Calculated properties

Within r²SCAN+rVV10, the reaction WCl5 → WCl5* (between the inhibitors) at a full inhibitor layer of butanethiol (bound by BuSH → C4H9* + S* + ½ H2; 2.7 per nm²) on bare W(110) surface (1.48 nm² cell) (remark: not checked against measurements; the inhibitors move aside, over an unknown barrier) is found to have an adsorbed-product state energy with respect to the isolated reactants of -2.31 eV.

the reaction MoCp2(NH)* → MoCp2* + NH* on Mo/N-terminated β-Mo2N(001) was studied in optB88-vdW//rev-vdW-DF2 (remark: this method puts whole depositions too far uphill; the program warned about an electronic state), where its surface reaction energy ΔE, each adsorbate in its own cell equals -0.39 eV.

Within PBE0-D3(BJ) on r²SCAN+rVV10 geometries, the reaction Si-O + H2 → Si-H + H-O of one molecule with one Si-O bond in a-SiOC (9 at.% C, H-free, Si42C10O64 supercell) (at one 1.67 Å bond picked for a low transition state, with the attacked Si bonded to 4 O, and the leaving O to 2 Si at an angle of 158° to the bond) (remark: the same calculation in r2SCAN+rVV10 missed its lab check on reaction energies; the glass is a bond-switching model) is found to have a Δ_rE relative to the infinitely separated molecule and glass, negative if exoergic of -0.18 eV.

Within RPBE//rev-vdW-DF2, SiHCl* → SiH* + Cl* on the Si-terminated TaSi2(10-12) surface (remark: not checked against measurements) is found to have a surface reaction energy ΔE, each adsorbate in its own cell of -0.28 eV.

Within r²SCAN+rVV10//rev-vdW-DF2, CCC(ads) → C2(ads) + C(ads) on mixed-terminated (Al/Ni) NiAl(110) (remark: not checked against measurements) is found to have a surface reaction energy ΔE, each adsorbate in its own cell of -0.51 eV.

The reaction Si-O + HCl → Si-Cl + H-O of one molecule with one Si-O bond in porous carbon-doped oxide (SiCOH) with a methyl-to-silicon ratio of 2:3 (Si27C18O45H54 supercell) (at one 1.63 Å bond picked for a low product, with the attacked Si bonded to 3 O and 1 C, and the leaving O to 2 Si at an angle of 151° to the bond) was studied in PBE0-D3(BJ) on r²SCAN+rVV10 geometries (remark: the same calculation in r2SCAN+rVV10 missed its lab check on reaction energies; the glass is a bond-switching model), where its Δ_rE relative to the infinitely separated molecule and glass, negative if exoergic equals -0.25 eV.

Within rev-vdW-DF2//r²SCAN+rVV10, the reaction O-H* + Ru(C6H6)(chd) → O-Ru(C6H6)(chd·H)* (Ru(C6H6)(chd) = (benzene)(1,3-cyclohexadiene)ruthenium) on Cu2O(100) with 5.6×10¹⁴ cm⁻² bridging OH (copper native oxide model) (1.43 nm² cell) (remark: not checked against measurements) is found to have an adsorbed-product state energy with respect to the isolated reactants of 0.01 eV.

The reaction Si-O + H2 → Si-H + H-O of one molecule with one Si-O bond in Si2N2O in non-crystalline form (lowest found in a search over such bonds) was studied in PBE0-D3(BJ) on r²SCAN+rVV10 geometries (remark: the same calculation in r2SCAN+rVV10 missed its lab check on reaction energies; a learned potential made the glass), where its Δ_rE relative to the infinitely separated molecule and glass, negative if exoergic equals -0.23 eV.

the decomposition of surface-bound HCO to surface-bound CH and oxygen adatom on Mo(110) was studied in RPBE//rev-vdW-DF2 (remark: not checked against measurements), where its surface reaction energy ΔE, each adsorbate in its own cell equals -1.83 eV.

The reaction PH2* → PH* + H* (decomposition of an adsorbed fragment; the group's H moves to a surface Si atom that is two bonds from its site, and its P atom bonds to a surface Si atom that is two bonds from its site) at the two atoms of one dimer (Si-PH2 and Si-H) on otherwise clean 2×1-reconstructed Si(001) under an in-plane strain of +3.0% (2.51 nm² cell) was studied in RPBE//r²SCAN+rVV10 (remark: not checked against measurements; a bare dimer is flat rather than buckled in some state; on this stretched face a flat dimer may be lower), where its E_rxn to the product, at the best site located equals -0.28 eV.

The reaction Ru(EtCp)2 → C14H17Ru* + H* (by C-H scission; Ru(EtCp)2 = bis(ethylcyclopentadienyl)ruthenium) at a full inhibitor layer of bis(dimethylamino)dimethylsilane (bound by SiMe2(NMe2)2 → SiC6H17N2* + ½ H2; 1.9 per nm²) on bare Ru(0001) (1.57 nm² cell) was studied in optB88-vdW//r²SCAN+rVV10 (remark: not checked against measurements; the inhibitors move aside, over an unknown barrier), where its adsorbed-product state energy with respect to the isolated reactants equals -0.40 eV.

the reaction NH3* + I* → NH2* + HI* on Ni-terminated δ-Ni2Si(100) (axes b < a < c) was studied in optB88-vdW//rev-vdW-DF2 (remark: not checked against measurements), where its surface reaction energy ΔE, each adsorbate in its own cell equals 1.64 eV.

the elementary step SiH2OCH(CH2N(CH3)2)(CH3)* → SiHOCH(CH2N(CH3)2)(CH3)* + H* on the (111) surface of copper was studied in r²SCAN+rVV10//rev-vdW-DF2 (remark: not checked against measurements), where its surface reaction energy ΔE, each adsorbate in its own cell equals -0.10 eV.

Within ωB97M-V//r²SCAN+rVV10, the reaction [C2H5O]* + Mo(NtBu)2(NMe2)2 → NMe2* + [C2H5O]Mo(NtBu)2(NMe2) (Mo(NtBu)2(NMe2)2 = bis(tert-butylimido)bis(dimethylamido)molybdenum) at a full inhibitor layer of ethanol (bound by EtOH + OH* → C2H5O* + H2O; 5.4 per nm²), less one molecule per cell, on amorphous Al2O3 with 7.2 OH per 100 Å² of surface (1.11 nm² cell) (remark: not checked against measurements; one patch of a glass that a learned potential made; the slab has a lower form) is found to have a ΔE, separated reactants → separated products of 0.40 eV.

Within optB88-vdW//r²SCAN+rVV10, the reaction O-H* + HfCp(NMe2)3 → O-Hf(C5H5)(NMe2)2* + HNMe2 (HfCp(NMe2)3 = (cyclopentadienyl)tris(dimethylamido)hafnium) at a full inhibitor layer of iodoethane (bound by EtI → C2H5* + I*; 1.7 per nm²) on amorphous HfO2 with 6.7 OH per 100 Å² of surface (1.19 nm² cell) (remark: not checked against measurements; a spectator ligand has slipped on or left its metal; one patch of a glass that a learned potential made) is found to have an adsorbed-product state energy with respect to the isolated reactants of -1.34 eV.

The reaction O-Hf(C5H5)(NMe2)2* + H → O-Hf(C5H5)(NMe2)* + HNMe2 (ligand's removal by a hydrogen atom; following O-H* + HfCp(NMe2)3 → O-Hf(C5H5)(NMe2)2* + HNMe2; the grafted Hf is bonded to one O of the surface) on α-cristobalite SiO2(101) with 4.9 Q3 silanols (single Si-OH) per nm² (1.63 nm² cell) was studied in ωB97M-V//r²SCAN+rVV10 (remark: not checked against measurements), where its reaction energy at the most stable site found, from separated reactants to separated products equals -0.27 eV.

Within r²SCAN+rVV10//rev-vdW-DF2, the reaction Rh(Me-amd)(CO)* → Rh(Me-amd)* + CO* on Si-terminated MnP-type RhSi(011) (axes b < a < c) (Me-amd: N,N'-dimethylacetamidinate) (remark: this method puts whole depositions too far uphill) is found to have a surface reaction energy ΔE, each adsorbate in its own cell of 0.67 eV.

the surface reaction C2H5* + O* ⟶ C2H4* + OH* on the Ni(111) slab was studied in r²SCAN+rVV10//rev-vdW-DF2 (remark: not checked against measurements), where its surface reaction energy ΔE, each adsorbate in its own cell equals -0.29 eV.

Within rev-vdW-DF2, the reaction Nb(CH3)2* → Nb(CH3)* + CH3* on Si-terminated NbSi2(10-12) (remark: this method puts whole depositions too far uphill; a bond is so stretched that an adsorbate may be little more than its pieces) is found to have a surface reaction energy ΔE, each adsorbate in its own cell of -0.41 eV.

Within optB88-vdW//rev-vdW-DF2, SiBr_ad → Br_ad + Si_ad on the Si termination of C54-TiSi2(111) (remark: not checked against measurements; the surface itself rearranges) is found to have a surface reaction energy ΔE, each adsorbate in its own cell of -0.11 eV.

the reaction Al(CH3CH(CH2)CH3)2F* → Al(CH3CH(CH2)CH3)2* + F* on Al/Rh-terminated RhAl(110) was studied in rev-vdW-DF2 (remark: this method puts whole depositions too far uphill), where its surface reaction energy ΔE, each adsorbate in its own cell equals 0.61 eV.

Within optB88-vdW//r²SCAN+rVV10, the reaction N-H* + Ru(EtCp)2 → N-Ru(EtCp)* + EtCpH (Ru(EtCp)2 = bis(ethylcyclopentadienyl)ruthenium) at a full inhibitor layer of butylamine (bound by BuNH2 → C4H11N*; 1.7 per nm²), less one molecule per cell, on amorphous Si3N4 with 4.3 NH2 and 4.3 NH per nm² (1.16 nm² cell) (remark: not checked against measurements; its edge-sharing tetrahedra may be unusually reactive; one patch of a glass that a learned potential made; the slab has a lower form) is found to have an adsorbed-product state energy with respect to the isolated reactants of 0.94 eV.

the reaction Ir(C2H4)2(Cp)* → Ir(C2H4)(Cp)* + C2H4* on Ir(211) was studied in rev-vdW-DF2 (remark: this method puts whole depositions too far uphill), where its surface reaction energy ΔE, each adsorbate in its own cell equals -1.82 eV.

Within optB88-vdW//r²SCAN+rVV10, the reaction O-H* + HfCl4 → O-HfCl3* + HCl at a full inhibitor layer of butanal (bound by butanal + H* → C4H9O*; 3.0 per nm²) on hydroxylated m-ZrO2(-111) slab carrying 4.5 bridging OH per nm² (1.33 nm² cell) (remark: not checked against measurements; other bonds change too) is found to have a ΔE, separated reactants → separated products of -1.98 eV.